First-principles data

At the rev-vdW-DF2 level, the reaction SiH4* + F* → SiH3* + HF* on Si-terminated IrSi(011) (axes b < a < c) precovered with 5.1 F per nm² (supercell area of 1.57 nm²) (remark: this method missed its lab check on clean surfaces' barriers; the barrier may be too high, as the path starts above the reactants' lowest state; DFT didn't follow the whole path; the clean surface's value is doubtful) shows an energy of the transition state less that on the clean surface, both relative to the gas of 0.43 eV.
According to ωB97M-V/C-PCM//B3LYP-D4, Si-O scission by HF(aq) in Si(OH)3-OSn(OH)3 (Sn silicate cluster) (3 additional explicit H₂O, etchant at 1 mol L⁻¹, associative reaction path) (remark: this method missed its lab check; the change with temperature is unreliable; the metal has fewer neighbors than in many solids, so may react far more easily than its film; the metal may hold too few waters; forms with a further bridge, which can be much lower, were left out) has a log10 of the Eyring rate per bond in s⁻¹ (80 °C, 1 mol/L of etchant) of 6.9.
According to r2SCAN on HSE06 geometries, a complex of a B vacancy and C at the B position in c-BN (charge -1, spin 1/2, about Cs symmetry, nucleus: C with 4 N at 1.40 to 1.55 Å, part of the defect, 4.05 Å from the atom with the most spin) (remark: in a test radical the isotropic part was over 25% off the all-electron value) has an isotropic ¹³C hyperfine coupling a of 0.64 MHz and an axial ¹³C hyperfine coupling b (A∥ = a + 2b) of 0.39 MHz.
According to HSE06 ΔSCF on r2SCAN geometries, an O atom (neighbours Ga at 1.88 Å (which has 4 O), In at 2.17 Å (5 O), Zn at 2.25 Å (4 O), In at 2.33 Å (6 O); 2.38 Å from the defect) at an O vacancy holding one H (charge +1; as H on metal; the missing O was bonded to 2 Ga and 1 Zn; nearest metals Ga at 1.8 Å, Zn at 1.9 Å, Ga at 2.8 Å, Ga at 3.2 Å and In at 3.5 Å) in a-InGaZnO (In:Ga:Zn = 10:1:1) (remark: not checked against measurements; a learned potential made the glass; without the cell's charged background, about 0.2 eV higher per unit of positive charge) has a core-level O 1s binding-energy shift (relative to its element's mean in the defect-free film) of 0.61 eV.
According to r2SCAN-D4/SMD//B3LYP-D4, the aqueous cleavage of the Si-H bond of SiH3-H by water (helped by NH3) (3 further explicit waters, etchant at 1 mol/L, associative path) (remark: this method missed its lab check) has a Gibbs energy of the reactant complex relative to the separated reactants (25 °C) of 25.8 kJ/mol, a Gibbs energy of the first transition state relative to the separated reactants (Si-O forms and H transfer, 25 °C) of 65.0 kJ/mol, a Gibbs energy of the first intermediate relative to the separated reactants (adduct, 25 °C) of 61.2 kJ/mol, a Gibbs energy of the second intermediate relative to the separated reactants (with the bond broken and a new group on the center, 25 °C) of 64.0 kJ/mol and a Gibbs energy of the product complex relative to the separated reactants (25 °C) of -46.4 kJ/mol.
At the r2SCAN+rVV10 level, one Mn atom on substrate-free graphene with a V_6 hole (one C6 ring removed) and one H attached to each of its 6 rim atoms (remark: this method missed its lab check; the highest hop lies on one face, not in the crossing) shows an energy relative to the free atom (at the transition state for passing through) of 0.75 eV, an energy relative to bulk Mn (at the transition state for passing through) of 4.20 eV and an energy relative to an adatom on the pristine sheet (at the transition state for passing through) of 1.16 eV.
According to r2SCAN+rVV10, Zr-site co-substituted SrZrO3 perovskite (1 In + 1 Ta, 8-f.u. cell) (minimum-energy configuration among those sampled, fully optimized, P-1 symmetry, a ≤ b ≤ c in pseudocubic notation) (remark: not checked against measurements) has a lattice constant a of 4.081 Å, a lattice constant b of 4.089 Å, a lattice constant c of 4.100 Å, a volume per formula unit of 68.41 Å³, a mean bond angle at the anions that join octahedra of 156.1 degrees and a largest deviation of a cell angle from 90° of 0.4 degrees.
According to HSE06, a complex of an O interstitial and Y at the Al position in corundum (Al2O3) (lowest-energy configuration for each charge state) (remark: not checked against measurements) has a change in formation energy at a hydrostatic volume change of -1.5% (charge 0) of 560 meV, a change in formation energy at a hydrostatic volume change of +1.5% (charge 0) of -547 meV, a change in formation energy at -2% biaxial strain in the (001) plane (charge 0) of 1416 meV, a change in formation energy at +2% biaxial strain in the (001) plane (charge 0) of -1334 meV, a change in formation energy at -1% strain under uniaxial stress along [100] in the most favourable orientation (charge 0) of 148 meV and a change in formation energy at +1% strain under uniaxial stress along [100] in the most favourable orientation (charge 0) of -363 meV.